DFT results

Within HSE06+D3(BJ), Mo3S3Se2Te [No. 8] is found to have a lowest optical phonon at the zone centre (negative if imaginary) of 104.5 cm⁻¹.
strontium lanthanum oxide (Sr3La4O9) [No. 155] (keeping the Ba3La4O9 lattice) was studied in r2SCAN, where its mean distance to the nearest neighbour equals 2.401 Å and its mean distance from the Sr site to its first shell of neighbours equals 2.659 Å.
Within HSE06, magnesium aluminum selenide (MgAl2Se4) [No. 121] (biaxially strained by -1.5% in the (001) plane) is found to have a calculated smallest direct gap of 3.223 eV, an energy relative to the unstrained cell of 3.085 meV/atom and a mean in-plane stress, positive in tension of -1.327 GPa.
Within r2SCAN, chalcopyrite CuAlSe2 (remark: without LO-TO splitting) is found to have a top optical phonon of 367 cm-1.